DFT results

InGe<sub>2</sub>NbO<sub>6</sub> [No. 123]
functional: DFT-PBEsol
remark: doubtful
hole mass (harmonic mean over directions): 0.665 m_e

InI [No. 63], +1.6% strain applied along the [010] axis
functional: r²SCAN+D3(BJ)
hole mass (harmonic mean over directions): 0.282 m_e